Simulation summary

With transition-state theory on r2SCAN+rVV10, we obtain for the reaction Ge-O + NH3 → Ge-NH2 + H-O of one molecule with one Ge-O bond in a-GeO2 (one 1.76 Å bond taken as representative, with Ge–O = 1.74, 1.75, 1.76, 1.77 Å around the attacked Ge and the leaving O bonded to 2 Ge at 126° to the bond) (remark: not checked against measurements; a learned potential made the glass; other bonds change too; the highest of 2 saddles; includes the molecule's move from another atom, where it may react more easily; rough, as the saddle's unstable mode wasn't resolved; the attacked bond doesn't fully break; a higher saddle may lie on the way; no tunnelling or back reaction) a log10 prefactor (s⁻¹, incl. ZPE term, 25 °C) of 13.0, a log10(k/s⁻¹) at 400 °C, with the molecule already next to the bond of -0.8, a log10 prefactor (s⁻¹, incl. ZPE term, 400 °C) of 12.6, a log10(k/s⁻¹) at 900 °C, with the molecule already next to the bond of 4.8 and a log10 prefactor (s⁻¹, incl. ZPE term, 900 °C) of 12.4. With DFT (r2SCAN), we obtain for an O atom (bonded to 1 In and 3 Zn; 3.74 Å from the defect) at an O vacancy (charge +2; the missing O was bonded to 4 In; nearest metals In at 2.2 Å, In at 2.3 Å, In at 2.4 Å, In at 2.8 Å and Zn at 3.2 Å) in amorphous In-Zn mixed oxide with a molar In-to-Zn ratio of 1:1 (remark: such values missed their lab check; a learned potential made the glass; the sign means little, as η is near 1) a ¹⁷O C_Q of -3.06 MHz and an EFG asymmetry parameter η of 0.98. With DFT-PBEsol, we obtain for beryllium oxide (No. 186) (wurtzite, uniaxial tension along [10-10], all other stress components relaxed) a true stress in tension at 15% strain of 39.7 GPa, a true stress in tension at 16.2% strain of 39.3 GPa and a true stress in tension at 17.5% strain of 35.0 GPa. Calculations on gaseous ZnBrI (name: bromoiodozinc) with binary-encounter-Bethe (BEB) theory on G0W0 levels//ωB97X-D3(BJ) (remark: not checked against measurements) yield a total EI cross section (100 eV) of 11.5 Å², a total EI cross section (200 eV) of 8.95 Å², a total EI cross section (500 eV) of 5.36 Å² and a total EI cross section (1000 eV) of 3.33 Å².